Simulation summary

When an O atom (bonded to 2 In, 1 Ga and 1 Zn at 1.90 to 2.23 Å) in a-InGaZnO4 obtained at a quenching rate of 3 K ps⁻¹ (defect-free quenched configuration #3) is calculated with r2SCAN with semicore states (remark: such values missed their lab check; a learned potential made the glass), the ¹⁷O quadrupolar coupling constant C_Q is -2.85 MHz.
We ran r2SCAN on an O atom (bonded to 1 Ga and 3 Zn; 3.92 Å from the defect) at interstitial H (charge +1; as a hydroxyl; nearest metals Zn at 2.3 Å, Zn at 2.3 Å, In at 2.6 Å, Ga at 2.8 Å and In at 3.0 Å) in non-crystalline In–Ga–Zn oxide with [In]:[Ga]:[Zn] = 2:1:1 (remark: such values missed their lab check; a learned potential made the glass) and found that its ¹⁷O quadrupolar coupling constant C_Q is -2.70 MHz and its quadrupolar asymmetry is 0.28.
When an O atom (bonded to 2 In and 2 Zn; to 1 In and 3 Zn without the defect; 2.29 Å from the defect) at an O vacancy holding one H (charge -1; as H on metal; the missing O was bonded to 1 In and 3 Zn; nearest metals Zn at 1.6 Å, Zn at 1.8 Å, In at 2.0 Å, Zn at 2.2 Å and Zn at 3.1 Å) in amorphous In-Ga-Zn oxide (In:Ga:Zn = 5:1:6) is calculated with LAK on r2SCAN geometries (remark: such values missed their lab check; a learned potential made the glass; it may ionize in a larger cell; metals trap two of the electrons, and in HSE06 such forms are almost never as stable as charge +1), the ¹⁷O quadrupolar coupling constant C_Q is 2.99 MHz.
When an O atom (bonded to 1 In and 2 Zn at 1.87 to 2.08 Å) in non-crystalline In–Ga–Zn oxide with [In]:[Ga]:[Zn] = 2:1:2 (defect-free quenched configuration #4) is calculated with LAK on r2SCAN geometries (remark: such values missed their lab check; a learned potential made the glass), the ¹⁷O quadrupolar coupling constant C_Q is 3.95 MHz.
When an O atom (bonded to 2 In and 2 Zn; 3.65 Å from the defect) at an O vacancy holding two H (charge +2; as one H on metal and a hydroxyl; the missing O was bonded to 2 In and 2 Ga; nearest metals Ga at 1.8 Å, Ga at 2.2 Å, In at 2.4 Å, In at 2.5 Å and Zn at 3.5 Å) in amorphous In-Ga-Zn oxide (In:Ga:Zn = 4:2:3) is calculated with HSE06 on r2SCAN geometries (remark: such values missed their lab check; a learned potential made the glass), the ¹⁷O quadrupolar coupling constant C_Q is -1.97 MHz.
When an O atom (bonded to 2 Ga and 1 Zn at 1.81 to 1.91 Å) in amorphous Ga-Zn oxide (Ga:Zn = 1:1) (defect-free, quenched sample 1) is calculated with r2SCAN with semicore states (remark: such values missed their lab check; a learned potential made the glass), the ¹⁷O quadrupolar coupling constant C_Q is 5.69 MHz.